Task: estimate the revPBE0 result for CdB₂GeO₆ [No. 148].
Answer: elastic constant C33 175.9 GPa, elastic constant C44 43.54 GPa, Poisson's ratio (Hill) 0.300, longitudinal wave velocity of the polycrystalline aggregate 6.986 km/s, aggregate shear-wave velocity VS 3.736 km/s and Debye temperature from elastic wave velocities 579.0 K

Q: What does hybrid DFT (HSE06) give for Ru₄Sr₂Si₂AsP [No. 38]?
A: The longitudinal wave velocity of the polycrystalline aggregate is 5.222 km/s, the aggregate shear-wave velocity VS is 3.313 km/s and the Debye temperature from elastic wave velocities is 412.7 K.

Q: What does HISS give for BaMgSi3 [I-4m2] (remark: without LO-TO splitting)?
A: The top zone-centre optical mode is 341 cm^-1.

Q: What does hybrid DFT (HSE06) give for CuSr₂O₄ [No. 139]?
A: The enthalpy of formation is -1.66 eV atom⁻¹.

Task: estimate the SevenNet-l3i5 (machine-learned potential) result for Bi₂AuGa [No. 160].
Answer: elastic constant C44 4.34 GPa, Poisson's ratio (Hill) 0.452, longitudinal wave velocity of the polycrystalline aggregate 2.326 km/s, aggregate shear-wave velocity VS 0.690 km/s and Debye temperature from elastic wave velocities 73.14 K

Q: What does WC+SOC give for Al₃CuNiIr [No. 99]?
A: The near-Fermi-level density of states (DOS, window half-width ≈ 0.2 eV) is 0.244 states/eV per atom.

Q: What does hybrid DFT (HSE06) give for CdHg2Zn2Se5 [R3m]?
A: The electron band mass is 0.07 m_e.

Q: What does QSGW give for SiSe2 [Ibam] (at 8 GPa)?
A: The computed band-gap energy is 2.32 eV.
Experimentally, SiSe2 (phase not stated) at ambient pressure has a band gap of 2.4 eV.

Task: estimate the DFT-PBEsol result for Zn₂Ag₂Sr₃P₄ [No. 164].
Answer: near-Fermi-level density of states (DOS, window half-width ≈ 0.4 eV) 0.114 states/eV per atom, Hill shear modulus 39.53 GPa, VRH Young's modulus 98.91 GPa, elastic constant C11 137.1 GPa, elastic constant C12 50.74 GPa and elastic constant C13 33.67 GPa

Task: estimate the rMS-RPBEl result for omega-phase columbium (+1.5% uniaxial strain along [1-100]).
Answer: near-Fermi-level density of states (DOS, window half-width ≈ 0.2 eV) 0.968 states/eV per atom, mean Fermi velocity ⟨vF⟩ 4.474 10⁵ m/s, strain-induced change in total energy 1.852 meV/atom and uniaxial stress σ (positive in tension) 2.498 GPa

Q: What does optB88-vdW give for CaCd4Se4Te [Cm] (remark: doubtful: the cell and its end members may not have kept one structure)?
A: The formation energy referenced to the I4/m phases of Ca₅Se₄Te and Cd₅Se₄Te is 5.275 meV/atom.

Q: What does DFT-PBEsol give for ordered CdSe₀.₁₂₅Te₀.₈₇₅ [No. 115]?
A: The lowest optical phonon frequency at Γ (imaginary shown as negative) is 32.08 cm^-1.